Formula, Space group, Case, Theory, Remark, Substitution energy [eV]
Ta3B4, Immm, "Mo substituting for Ta (12-fold site), 1 in 15", AM05, doubtful: it includes the strain energy of another functional's geometry, 1.21
KGa3, F222, "Pb substituting for Ga (6-fold site), 1 in 18", PET-OMAD-S (machine-learned potential), -, 0.51
molybdenite (MoS2), "P6_3/mmc, no. 194", "Ge_Mo, substitution level 1/8", HSE, doubtful: it includes the strain energy of another functional's geometry, 5.81
orthorhombic NiPtIrHf, "Pmmm, no. 47", "Ga_Pt, substitution level 1/8", optPBE-vdW, doubtful: it includes the strain energy of another functional's geometry, 0.32
monoclinic TiZnSiO5, "Cc, no. 9", "Al_Zn, substitution level 1/4", HSE, -, -2.31
Hf2Ni3Cu4, C2/m, "Sc substituting for Hf, 1 in 8", GGA-PBEsol, -, -0.02
rhombohedral Zr2PS2, "R-3m, no. 166", "N_S, substitution level 1/14", r2SCAN+D3(BJ), -, 0.87
tetragonal WVSi4, "P4/mmm, no. 123", "Ge_Si (next to 5 Si, 1 V and 4 W), substitution level 1/16", r²SCAN, -, 0.73